[r²SCAN] cubic AgCo2S4 (Fd-3m): E_f = -0.42 eV per atom